formula	case	method	remark	zinc 2p3/2 core-electron binding energy shift (ΔCEBE) from the same level in the substrate [eV]
hydroxylated wurtzite ZnO(0001), with 5.6 bridging OH per nm²	surface Zn atom (bonded to 3 O, and to O of the adsorbate; 1.3 Å below the adsorbate-free surface's top heavy atom; one of 2 alike) beside the adsorbed product of the step OH* + H2O2 → OOH* + H2O, coverage 0.92 per nm²	HSE06 ΔSCF on r2SCAN+rVV10 geometries	the slab has an unscreened polarization field; the slab's own field lowers the top's lines by roughly 0.2 eV against the substrate's; the product may have lower forms	0.16